## glassy GeS2, reaction S-S + HBr → S-Br + H-S of one molecule with one S-S bond, at one 2.06 Å bond picked for a low product, with the attacked S bonded to 1 S and 1 Ge, and the leaving S to 1 S and 1 Ge at an angle of 114° to the bond, at the transition state
r2SCAN+rVV10 results
remark: a learned potential made the glass
Bader effective charge of the S being attacked: -0.18 e
net Bader charge on the departing S: -0.01 e
net atomic charge of the molecule's Br from Bader analysis: -0.60 e
partial charge (Bader) on the transferred H: 0.11 e